First-principles data

Al adsorbed on free-standing single-layer InSe | r²SCAN+rVV10 | favoured charge state q for EF in the middle of the gap: 1 e
glassy InGaZnO₄, O atom (bonded to 2 Ga and 1 Zn at 1.85 to 2.00 Å), defect-free, quenched sample 6 | LAK on r²SCAN geometries (remark: such values missed their lab check; a learned potential made the glass) | ¹⁷O C_Q: 4.49 MHz
first transition state in the aqueous cleavage of the Si-N bond of Si(NH2)(OH)2-NHSiH3 (a cluster model of silicon nitride) by water, 3 further explicit waters, in pure water, associative path; at this point: Si-O forms and 2 H transfers | ωB97M-V/SMD//B3LYP-D4 | Si–N(leaving group) Wiberg bond index: 0.76 | IAO partial charge of the central Si: 1.80 e | partial charge on the leaving nitrogen from intrinsic atomic orbital analysis: -1.19 e | Wiberg index of the developing Si···O bond: 0.39
CH₃CH₂CH₂CH_ad → CH₃CH₂CH₂C_ad + H_ad on TiSi₂(021) (C49 phase, Si termination, axes b > c > a) | optB88-vdW//rev-vdW-DF2 (remark: the same calculation in rev-vdW-DF2 missed its lab check) | forward activation barrier from the adsorbed reactant: 0.73 eV